Calculated properties

crystal, space group, method, result
Cu5Sn2S7, C2, r²SCAN, mass per unit volume 4.74 g/cc; signed distance to the hull of all other phases (positive above) 2 meV/atom; atomisation energy per atom 3.76 eV per atom; electronic DOS g(EF) 0.37 per eV per atom
Ba24PoTe15O72, No. 156, r²SCAN, mass per unit volume 6.33 g/cc; signed distance to the hull of all other phases (positive above) 3 meV/atom; atomisation energy per atom 4.72 eV per atom